Simulation summary

compound & symmetry & case & method & remark & result & observed \\
\hline
Sr2AgF7 & P21/c & - & r²SCAN & - & volume 14.2 Å³ per atom & - \\
orthorhombic Ta₂ON₂ & Cmcm & - & r²SCAN & - & volume 11.7 Å³ per atom & - \\
monoclinic AuGeN & P2₁/m & - & r²SCAN & - & density 10.46 g/cm³; energy above competing phases 63 meV/atom; cohesive energy 4.06 eV/atom; states at Fermi level 0.12 per eV per atom & - \\
rhombohedral Y-Fe-Ru compound Y₂Fe₃Ru & R3̄m & (0001) surface & PBEsol & - & work function 3.09 eV & - \\
Pd5Si2F2 & P1 & - & r²SCAN & - & volume 15.9 Å³ per atom & - \\
triclinic Ti-Ni-Ga compound Ti₆Ni₅Ga & P1̄ & (201̄) surface & r²SCAN & - & work function 4.02 eV & - \\
cubic Te & Pm3̄m & - & r2SCAN+rVV10 & - & density 6.64 g/cm³; cohesive energy 2.44 eV/atom; states at Fermi level 0.545 per eV per atom & Te (P3121): cohesive energy 197 kJ/mol, or 2.04 eV per atom (atomisation energy); Te (hexagonal (trigonal symmetry), P3121): density 6.24 g/cm³ (298 K) \\
Cu2GeO4 & I41/a & - & r2SCAN+U & - & shear modulus 44 GPa; Young's modulus 116 GPa & - \\
orthorhombic Ca₃IrO₅ (calcium iridium oxide) & Pnma & - & r²SCAN & the magnetic order is undecided & largest atomic moment 0.47 μB; magnetisation 0.10 T; size of the spin polarisation at Fermi level 100 %; lead of parallel spins over the best other order 1 meV per magnetic atom & - \\
rhombohedral CdNiO₂ (cadmium nickel oxide) & R3̄m & - & r2SCAN+U & - & bulk modulus 176 GPa & - \\
monoclinic BiGaO₃ (bismuth gallium oxide) & Cm & - & r²SCAN & - & net moment 0.00 μB per atom & - \\
NiCo3S4 & I-42m & - & r2SCAN+rVV10 & the magnetic order is undecided & net moment 0.12 μB per atom & - \\